Compound	Symmetry	System	Theory	Remark	Result
InB2P2Sb	P3m1	-	vdW-DF3-opt1	-	formation energy 0.2 eV per atom
C20H28Br2O4	P21/c	-	PBEsol+D3(BJ)	doubtful: it includes the strain energy of another functional's geometry	formation energy -0.2 eV per atom
La2YIn3S6	C2/m	+2.25% equibiaxial strain in (010)	HSE12	-	calculated smallest direct gap 2.570 eV
CaTiF6	Fm-3m	+1% equibiaxial strain in (001)	WC	-	calculated band gap 4.8 eV